First-principles data

Within DFT-HSE06, NbBa2N3 (C2/c, #15) is found to have a theoretical bandgap energy of 2.9 eV.
Within PBEsol with the coupling to phonons, Pd2LiH (I4/mmm, #139) is found to have a γ of 3.82 mJ/(mol K²).
AgNa7 (Fm-3m, #225) was studied in DFT-r2SCAN, where its average volume per atom equals 32 A^3/atom.
Within r2SCAN+rVV10, SnMgAcH (P3m1, #156) is found to have a largest principal effective mass of holes of 1.09 m0, an energy separation to the next band at the valence band maximum of 0.91 eV, a minimum CB to CB+1 separation ΔE_min around the CBM of 1.56 eV, a smallest separation ΔE_min to the next band for near-edge hole states of 0.77 eV, an average effective mass of the heavier carrier of 0.91 m0 and an e–h directional contrast of 3.4.
Heusler LiNi2Ge (Fm-3m) was studied in DFT-r2SCAN, where its ħω_p (r²SCAN) equals 6.51 eV, its ρ(300 K) for 8 nm × 8 nm wire from r2SCAN equals 20.5 μΩ-cm, its electrical resistivity due to phonon scattering at 77 K, calculated with Ziman's formula and the r2SCAN functional equals 1.63 μΩ-cm, its r2SCAN relative temperature coefficient of the electron-phonon resistivity, d(ln ρ)/dT, at 300 K equals 0.36 % per K, its Drude relaxation time at 300 K equals 11.9 fs and its resistivity anisotropy ρ_max/ρ_min (r2SCAN) equals 1.
Within r2SCAN+rVV10, ZrRb2S3 (Cmcm, #63) is found to have a density of 3.26 g/cm3, a formation energy ΔE_cp relative to the most competing phases of -73 meV/atom and a cohesion energy of 4.55 eV atom⁻¹.
Within DFT-r2SCAN, SrCu2(BO3)2 (I-42m) is found to have a ΔH_f of -2.1 eV atom⁻¹.
NaSb (P4/mmm) (wavelength: 288, thickness: 10) was studied in r2SCAN, from the optical spectrum, where its conduction-electron plasma energy equals 7.59 eV.